DFT results

According to r²SCAN, hexagonal Zr2SnN in P63/mmc, hexagonal has a formation energy of -1.2 eV/atom.
At the r²SCAN level, orthorhombic Ni8Cu in Immm, orthorhombic shows a formation energy of 0.0 eV/atom.
According to r²SCAN, tetragonal Co3Ga4 in I-4m2, tetragonal has a formation energy of -0.1 eV/atom.
At the r2SCAN+U level, rhombohedral La4FeGa3O12 in R-3c, rhombohedral shows a formation energy of -3.0 eV/atom.
According to r2SCAN+rVV10, Mg3Te2Se in Cc has a formation energy of -1.2 eV/atom.
At the r²SCAN level, cubic Mg2Pt3B in P4332, cubic shows a formation energy of -0.7 eV/atom.
At the r²SCAN level, orthorhombic AlTiNbO6 in Cmmm, orthorhombic shows a formation energy of -3.1 eV/atom.
At the r2SCAN0 level, orthorhombic Ca15NiO16 in Immm, orthorhombic shows a formation energy of -3.1 eV/atom.
According to HSE, CdZn7Se8 in F-43m has a formation energy of -0.8 eV/atom.
At the r²SCAN level, HfTa3Ge4Sb3Te in P4mm shows a formation energy of -0.3 eV/atom.
At the r²SCAN level, hexagonal Pd3Pt3SnSi2 in P-6, hexagonal shows a formation energy of -0.7 eV/atom.
According to r²SCAN, orthorhombic Sm12ScPd11AgSn11 in Amm2, orthorhombic has a formation energy of -0.9 eV/atom.
At the r²SCAN level, BaAu2SnSe4 in I222 shows a formation energy of -0.8 eV/atom.
At the HSE level, LiSr4AgAs2Se2 in Pmmn shows a formation energy of -1.5 eV/atom.
Experiment gives InCl (P213) a formation enthalpy of -186 kJ/mol, or -0.964 eV/atom (298 K). At the r²SCAN level, orthorhombic InCl in Cmcm, orthorhombic shows a formation energy of -1.0 eV/atom.
At the r2SCAN+U level, monoclinic Sc3IrV4O16 in C2/m, monoclinic shows a formation energy of -2.7 eV/atom.
According to r²SCAN, orthorhombic Co2Ru in Cmcm, orthorhombic has a formation energy of 0.2 eV/atom.
At the r2SCAN+rVV10 level, tetragonal Cs4Ca3I10 in I4/mmm, tetragonal shows a formation energy of -1.8 eV/atom.
According to r2SCAN+rVV10, ZnRuP2O7 in P21/c has a formation energy of -1.9 eV/atom.
According to r²SCAN, tetragonal MgCo2Ge2 in I4/mmm, tetragonal has a formation energy of -0.1 eV/atom.
According to PBE0, Na2DyReO6 in P21/c has a formation energy of -2.2 eV/atom.
According to r2SCAN+rVV10, cubic IrSb2 in Pa-3, cubic has a formation energy of -0.3 eV/atom.
At the r²SCAN level, orthorhombic PdPt3Sc4O14 in Pmna, orthorhombic shows a formation energy of -2.1 eV/atom.
At the r²SCAN level, triclinic SrPb2NdGaTi3O12 in P1, triclinic shows a formation energy of -2.9 eV/atom.